First-principles data

## monoclinic AgLaSrSe3 in No. 12
PBEsol results
electron band mass: 0.41 m₀

## LiMgTlF4 in I4mm
r2SCAN results
electron band mass: 0.59 m₀

## Ca2PdO4 in Cmmm
vdW-DF3-opt1 results
electron band mass: 1.25 m₀

## cubic BiLi2IO6 in No. 225
r2SCAN results
electron band mass: 0.30 m₀

## MgPb2Sn2Se5 in Imm2
r2SCAN results
remark: doubtful: the gap is so narrow that the bands may be inverted
electron band mass: 0.19 m₀

## orthorhombic LiGeNO in No. 59
HSE06 results
electron band mass: 0.33 m₀

## MgSeO4 in Pmn21
PBEsol results
electron band mass: 0.48 m₀

## rhombohedral BiRbSTe in No. 160
r2SCAN results
electron band mass: 0.19 m₀

## La2LuAlO6 in R-3
PBEsol results
remark: doubtful: two programs disagree under PBEsol
electron band mass: 3.16 m₀

## monoclinic Sr3BaGe2Se8 in No. 6
r2SCAN results
remark: doubtful
electron band mass: 0.39 m₀

## tetragonal Zn4PbSSe4 in No. 119
r2SCAN results
electron band mass: 0.60 m₀

## Ca2AlBiO6 in I4/m
TASK results
electron band mass: 0.49 m₀

## GaMoO4F in P4/nmm
r2SCAN results
electron band mass: 1.51 m₀

## tetragonal Bi2Cu2O2SSe in No. 99
r²SCAN+D4 results
electron band mass: 0.26 m₀

## trigonal Ge2As2S5 in No. 164
LDA results
electron band mass: 0.25 m₀

## KTlGeCl6 in F-43m
r2SCAN results
electron band mass: 0.50 m₀